DFT results

W2Ti4C5Si (space group P3m1); r2SCAN; density ρ 7.897 g/cm^3; mean NN distance 2.202 Å; lattice parameter along the a axis 2.975 Å; c 17.76 Å; mean first-shell distance ⟨R⟩ for the Ti site 2.209 Å
YbHgSn (space group P63mc), +2% biaxial strain in the (0001) plane; r2SCAN (remark: doubtful: two programs disagree under PBEsol); DOS near E_F (about ±0.2 eV) 0.934 states/eV per atom
hexagonal Sr2NiCuSb2 (space group P-6m2); SevenNet-l3i5 (machine-learned potential); elastic stiffness constant C44 21.95 GPa; Hill-averaged Poisson ratio 0.312; longitudinal wave speed c_L in a polycrystal 3.800 km/s; transverse elastic wave velocity in the polycrystal 1.988 km/s; Debye temperature Θ_D from the average sound velocity 223.9 K
cubic SrLaAgIn (space group F-43m); WC; atomic volume 29.1 Å3/atom
monoclinic ordered InGaS2.5Se0.5 (space group C2), uniaxially strained by -4.5% along [100]; PBEsol (remark: without LO-TO splitting); highest phonon wavenumber at q = 0 (without LO–TO splitting) 358 cm-1
T′-La2CuO4 (space group I4/mmm); AM05; DOS near E_F (about ±0.2 eV) 0.122 states/eV per atom
trigonal Co6N (space group P-31m); HSE06; lowest optical phonon frequency at Γ (imaginary shown as negative) 84.25 cm-1
tetragonal Mg5Au (space group P4/mmm); PBEsol; E_f -0.20 eV/atom